Computed values

formula	symmetry	case	measured	method	remark	result
P1 Se2 Y3	#164	-	-	PET-OMat-S (machine-learned potential)	-	V/N 23.6 Å^3/atom
F6 Rb2 Tc1	#164	-	-	OFR2	doubtful: the average over energy may be far from the value at the Fermi level itself, and can even change the other way	N(E) within ~0.4 eV of E_F 0.928 states/eV per atom
Mo2 Ni1 Rh1	#47	-	-	PET-OMat-S (machine-learned potential)	-	E_form -0.08 eV per atom
Rh2CuAl3	P4/mmm	(110) surface, 8.3 Å film	-	r2SCAN meta-GGA	-	E_vac − E_F 4.76 eV
aluminium nitride	#160	neutral Al vacancy defect (VAl) (site 1 of 5), 70-atom cell	undoped AlN (phase not stated): band gap 6.2 eV (extrapolated to 0 K, Varshni fit)	DD-RSH-CAM	doubtful	calculated maximum gap around the Fermi energy 2.202 eV
double perovskite Ca₂AlNbO₆	-	-	-	MACE-MPA-0 (machine-learned potential)	-	V/N 11.5 Å^3/atom
Ge3 Y2 Zn6	#189	-	-	PET-MAD-S 1.6 (machine-learned potential)	-	bulk modulus 86 GPa
Co2Pt2Ni3	C2/m	(100) surface, 4.0 Å film	-	HSE06 hybrid DFT	doubtful: it includes the strain energy of another functional's geometry	γ_surf 1.80 J/m²
Gd1 I1 S1	#59	-	-	r²SCAN+D3(BJ)	doubtful: it includes the strain energy of another functional's geometry	E_form -2.19 eV per atom
monoclinic AlNbO4	C2/m	S substituting for O (site 1 of 4), 1 in 32	-	DSH	-	calculated maximum gap around the Fermi energy 5.289 eV; calculated occupied-unoccupied gap 5.289 eV
Au3 Na2 Rb1 Sb2	#166	-	-	SevenNet-l3i5+D3(BJ) (machine-learned potential)	-	V/N 26.3 Å^3/atom
lithium chloride(110)	#216	11.5 Å film	-	DFT-LDA	-	ionization potential (IP) 7.72 eV